Calculated properties

Formula  Symmetry  System  measured  Theory  Remark  Electron band mass [mₑ]
LaY2LuO6  Pm  -  -  GGA-PBEsol  -  1.13
HgPdRbCsI₆  P4/nmm  -  -  GGA-PBE  -  0.51
VCu₃Se₂S₂  Cmm2  -  -  GLLB-SC  doubtful  1.64
ordered Mg₀.₅Zn₀.₅O  P3m1  (0001) in-plane biaxial strain of +2%  -  GLLB-SC  -  0.32
ordered ScGa₀.₅Al₀.₅O₃  R3  -  -  DFT-LDA  doubtful  1.31
In₅Cl₉  R-3c  (0001) in-plane biaxial strain of +2.4%  -  LAK  -  0.66
TiSiC2  P3m1  -1.5% biaxial strain in the (0001) plane  -  r²SCAN  doubtful  0.96
ZnSn₃O₄  P4mm  -  -  DFT-LDA  -  0.45
ordered Rb₀.₅K₀.₅AlF₄  Cmmm  -  -  r²SCAN+rVV10  -  0.51
double perovskite BiNaCs₂I₆  -  (111) in-plane biaxial strain of +0.75%  -  r²SCAN  doubtful  0.35
elpasolite cesium silver bismuth chloride  -  (111) in-plane biaxial strain of -2.4%  -  r²SCAN  -  0.39
AgSc₂KSe₄  P2/m  -  -  GGA-PBE  doubtful  0.65
rhombohedral potassium niobium oxide  -  biaxially strained by +2% in the (0001) plane, cell otherwise fixed  -  GGA-PBEsol  -  0.76
Sn₃MgO₄  Pm  at 2 GPa  -  GGA-PBE  -  0.52
GaAl5P6  Cm  -2.4% uniaxial strain along [010], other dimensions held  -  GGA-PBEsol  doubtful  0.32
YSnSbTe₄  -  2D slab, cell parameters taken from SnBiSbTe₄  -  revTPSS  -  0.24
FeBi₂LaO₆  R3  at 10 GPa  -  LAK  doubtful  4.26
rutile hafnium dioxide  -  uniaxial [110] strain of +3%  -  GGA-PBE  -  0.73
CaReH9  P63/mmc  -  -  r²SCAN  -  1.49
rhombohedral barium titanium oxide  -  (10-10) in-plane biaxial strain of +1.6%  unstrained BaTiO3 (P4mm): electron mass = 6.5 m_e  WC  -  0.79
TiAl₂SrO₆  R32  at 2.5 GPa  -  PW91  doubtful  1.49
ReWNbS₆  -  2D slab, isotropic in-plane strain of +3.6%  -  GGA-PBE  -  1.13
InAl2AsSb2  Cm  -  -  r²SCAN+SOC  -  0.09
ZrTi₂Ba₃O₉  Cmmm  (001) in-plane biaxial strain of -2.4%  -  revTPSS  -  0.61
ordered Ba₀.₅Sr₀.₅TiO₃  P4mm  -  -  GGA-PBEsol  -  0.56
CdNa₂Se₂  Ibam  cell parameters taken from Na₂ZnSe₂  -  GGA-PBEsol  -  0.17
ordered MoSe₁.₅Te₀.₅  Imm2  (010) in-plane biaxial strain of -1.5%  -  r²SCAN+D3(BJ)  doubtful  0.52
ZrBaO₂I₂  P4mm  -  -  PBE+D3(BJ)  -  0.68
ordered Ge₁.₅Si₁.₅N₄  Pm  +1% axial strain along [001] at fixed cross-section  -  rev-vdW-DF2  -  0.37
ordered W₀.₇₅Mo₀.₂₅Se₂  Imm2  -  -  PBE+D3(BJ)  doubtful  0.49
InScYN₃  P-3m1  (0001) in-plane biaxial strain of +1%  -  GGA-PBE  -  0.32
ordered Sc₀.₄In₀.₂Al₀.₄N  I4/mmm  uniaxial [001] strain of -2%  -  r²SCAN  -  0.35